Computed values

Compound  Symmetry  Functional  Result
intermetallic Pd$_5$Cu$_2$Bi  #139  DFT-r2SCAN  Pd 4d contribution to N(E$_F$) in states per eV per Pd atom 0.44; Cu 3d contribution to N(E$_F$) in states per eV per Cu atom 0.24; Bi 6s contribution to N(E$_F$) in states per eV per Bi atom 0.060; Bi 6p contribution to N(E$_F$) in states per eV per Bi atom 0.74
Tb4IrIn  F-43m  DFT-r2SCAN  absorptive part of the interband relative permittivity at 3 eV 14; absorptive part of the interband relative permittivity at 5 eV 7.9
silver bismuth telluride Ag$_5$BiTe$_4$  #59  r2SCAN+rVV10  calculated E$_g$^dir (with SOC) 0.32 eV
CaNi4Si2  I4/mcm  DFT-r2SCAN  CIE L* 72; CIELAB a* (+ red, − green) 10; b* value 8; metric chroma C*$_{ab}$ 13
CaCo3V4O12  P1  r2SCAN+U  shear modulus G 102 GPa; elastic modulus (E) 264 GPa; Poisson ratio (ν) 0.29; density 5.11 g/cc; B 211 GPa; elastic anisotropy index Aᵁ 0.13
lanthanum yttrium telluride LaY$_4$Te$_5$  #71  r2SCAN+rVV10  n(La 5d) per atom summed over filled states 2.4; n(La 4f) per atom summed over filled states 0.2; centroid of the occupied La 4f PDOS (E$_F$ = 0) -1.96 eV; n(Y 4d) per atom summed over filled states 2.2; n(Te 5s) per atom summed over filled states 1.6; centroid of the occupied Te 5s PDOS (E$_F$ = 0) -12.83 eV
Ag5TeO6  C2/m  DFT-r2SCAN  Ag 4d contribution to N(E$_F$) in states per eV per Ag atom 0.22; Te 5s contribution to N(E$_F$) in states per eV per Te atom 0.003; Te 5p contribution to N(E$_F$) in states per eV per Te atom 0.009; O 2p contribution to N(E$_F$) in states per eV per O atom 0.21
lanthanum platinum phosphide LaPt$_3$P  #107  DFT-r2SCAN  La 5d contribution to N(E$_F$) in states per eV per La atom 0.37; La 4f contribution to N(E$_F$) in states per eV per La atom 0.072; Pt 5d contribution to N(E$_F$) in states per eV per Pt atom 0.34; P 3p contribution to N(E$_F$) in states per eV per P atom 0.40
barium superoxide  #5  DFT-r2SCAN  ⟨V$_{Bader}$⟩(Ba) 23.9 Å3; ⟨V$_{Bader}$⟩(O) 13.3 Å3
intermetallic Fe$_{14}$CoIr  #65  DFT-r2SCAN  μ_0M_s 2.46 T; P(E$_F$) -56 %
C$_7$H$_{12}$N$_2$O$_2$  #2  r2SCAN+rVV10 shifted to the HSE06 gap  photon energy at which the direct absorption coefficient reaches 1 μm⁻¹ 6.27 eV; calculated excess of the optical onset over the energy gap 0.13 eV; photon energy at which the direct absorption coefficient reaches 10 μm⁻¹ 6.47 eV; coefficient of direct absorption for 589 nm light 0.00 per μm; limiting efficiency of a 0.5-micrometre-thick solar cell based on the direct absorption spectrum 0.0 %
niobium nickel antimonide Nb$_3$Ni$_5$Sb$_5$  #5  DFT-r2SCAN  incompressibility 123 GPa